Calculations on a V_O filled by one H in amorphous Ga-Zn-O, Ga:Zn = 2:1 (EF = E_CBM, μ referenced to ½O2 and ½H2) with HISS (remark: a learned potential made the glass; not checked against measurements) yield a formation energy spread (1σ) over sites at charge +1 of 0.52 eV.